Calculated properties

CH₃C(CH₂)NH₂(ads) → CH₃C(CH₂)NH(ads) + H(ads) on the Cu(111) surface was studied in RPBE//rev-vdW-DF2, where its intrinsic activation energy of the surface step, from the adsorbed reactant equals 1.36 eV and its saddle-point energy with respect to the gaseous reactant equals 1.41 eV.

the reaction Ru(CH3NC(CH3)NCH2)(Me-amd)(CO)2* → Ru(Me-amd)(CO)2* + CH3NC(CH3)NCH2* on Ru(10-15) (Me-amd: N,N'-dimethylacetamidinate) was studied in RPBE//rev-vdW-DF2 (remark: further bonds break past the saddle), where its intrinsic activation energy of the surface step, from the adsorbed reactant equals 0.17 eV.

Within optB88-vdW//rev-vdW-DF2, the reaction CH2CHCH2* → CH2CHCH* + H* on Ni/Si-terminated NiSi(111) (remark: the same calculation in rev-vdW-DF2 missed its lab check; the barrier may be too low, as DFT didn't follow the whole path) is found to have an intrinsic activation energy of the surface step, from the adsorbed reactant of 1.38 eV.

Within rev-vdW-DF2, the reaction BN* → B* + N* on Si-terminated MnP-type RhSi(011) (axes b < a < c) (remark: this method missed its lab check) is found to have an intrinsic activation energy of the surface step, from the adsorbed reactant of 2.79 eV.

CH₃CH₂CH₂CH₃* dissociation to CH₃CH₂CH₂CH₂* + H* on the TiN(100) surface exposing both N and Ti was studied in RPBE//rev-vdW-DF2 (remark: the reactant is unbound in this method, so this means little), where its intrinsic activation energy of the surface step, from the adsorbed reactant equals 1.73 eV.

the reaction MoO2(acac)2* → MoO2(acac)* + acac* on Mo(321) (acac: acetylacetonate) was studied in r²SCAN+rVV10//rev-vdW-DF2 (remark: the same calculation in rev-vdW-DF2 missed its lab check; the barrier may be far too high, as the path may not begin at the reactant's lowest pose; the saddle is mainly another motion than the bond's breaking), where its intrinsic activation energy of the surface step, from the adsorbed reactant equals 1.45 eV and its saddle-point energy with respect to the gaseous reactant equals -6.18 eV.

Hf(NH)Br* dissociation to Hf(NH)* + Br* on the HfN(100) surface exposing both Hf and N was studied in r²SCAN+rVV10//rev-vdW-DF2 (remark: the same calculation in rev-vdW-DF2 missed its lab check; the program warned about an electronic state), where its intrinsic activation energy of the surface step, from the adsorbed reactant equals 0.91 eV.

Within optB88-vdW//rev-vdW-DF2, NHNH(ads) → NHN(ads) + H(ads) on the Pt(111) surface (remark: the same calculation in rev-vdW-DF2 missed its lab check) is found to have an intrinsic activation energy of the surface step, from the adsorbed reactant of 0.72 eV and a saddle-point energy with respect to the gaseous reactant of -0.79 eV.